(100) alpha-PbO2-type tin(IV) oxide surface in Pbcn, thickness t = 4.8 Å
functional: PW91
E_vac − E_CBM: 6.49 eV
experiment: SnO2 (P42/mnm): electron affinity 4.8 eV

3R-WS2 in R3m, sheet, 4 layers
functional: DFT (PBE)
remark: doubtful
E_vac − E_CBM: 3.89 eV

Bi3SbSeTe5 in Cm, sheet, 1 layer
functional: r2SCAN+D3(BJ)
remark: doubtful
E_vac − E_CBM: 4.18 eV

(112̄0) Cd2 Mg1 Te3 surface in P3m1, thickness t = 7.0 Å
functional: DFT-LDA
E_vac − E_CBM: 3.86 eV

Hf1 O3 Sn1 in R3̄, two-dimensional crystal, 1L
functional: DFT (PBE)
E_vac − E_CBM: 1.80 eV

low quartz (silicon(IV) oxide), (0001) surface plane, thickness t = 5.5 Å
functional: HSE06@PBE
E_vac − E_CBM: 4.36 eV
experiment: SiO2 (amorphous): electron affinity 0.9 eV (298 K)

Bi1 Sb1 Se1 Te2, neutral missing Te atom (next to 2 Bi and 1 Sb) in a sheet, supercell of 20 atoms
functional: r2SCAN+D3(BJ)
remark: doubtful
E_vac − E_CBM: 4.14 eV

(110) cadmium(II) telluride surface, thickness t = 11.3 Å
functional: DFT (r2SCAN)
E_vac − E_CBM: 3.79 eV
experiment: CdTe (zinc blende, F-43m): electron affinity 4.28 eV (300 K)

SnGeRhVTe6, sheet
functional: DFT (r2SCAN)
remark: doubtful
E_vac − E_CBM: 4.75 eV

(101̄0) wurtzite magnesium telluride surface, thickness t = 7.9 Å
functional: SCAN
E_vac − E_CBM: 3.03 eV

(112̄0) sodium metatantalate surface in R3c, thickness t = 5.5 Å
functional: rev-vdW-DF2
E_vac − E_CBM: 2.05 eV

CrBr3 in R-3, sheet, 2 layers
functional: DFT-LDA
E_vac − E_CBM: 5.05 eV

(110) ordered Hf₀.₅Zr₀.₅O₂ surface in I4₁/a, thickness t = 3.6 Å
functional: RPBE
E_vac − E_CBM: 2.14 eV

InGaAlAs3 in P3m1, (11-20) surface, 8.2 Å film
functional: DFT (PBEsol)
E_vac − E_CBM: 4.07 eV

ordered GaTe₀.₅Se₀.₅ in P3̄m1, two-dimensional crystal, 3 ML
functional: PBE+D3(BJ)
remark: doubtful
E_vac − E_CBM: 3.99 eV

Ge2 S5 Sb1 Sc1 in P3m1, two-dimensional crystal, 1L
functional: hybrid DFT (HSE06)
remark: doubtful
E_vac − E_CBM: 5.41 eV